First-principles data

Calculations on a surface In atom (bonded to 4 O, and to N of the adsorbate; 1.1 Å below the adsorbate-free surface's top heavy atom) beside intact adsorbed Hf(NMe2)4 on clean surface of InGaZnO4 in the amorphous phase (coverage 0.86 × 10¹⁴ cm⁻²) with r2SCAN+rVV10 (remark: one small patch, and a learned potential made the glass; partly dissociated, with a bond stretched by over 18%) yield a minimum bond distance r_min(In–O) of 2.00 Å, a longest In–O bond length of 2.32 Å and a bond length between surface In and adsorbate N of 2.20 Å.

Calculations on a surface In atom (bonded to 3 O and 3 F; 1.9 Å below the surface's top heavy atom; one of 3 alike) of surface-fluorinated (111)-oriented bixbyite In2O3 (fluorine areal density 10.1 nm⁻²) with r2SCAN+rVV10 (remark: one of several forms of this termination) yield a minimum bond distance r_min(In–O) of 2.06 Å, a longest In–O bond length of 2.13 Å, a minimum bond distance r_min(In–F) of 2.16 Å and a longest In–F bond length of 2.26 Å.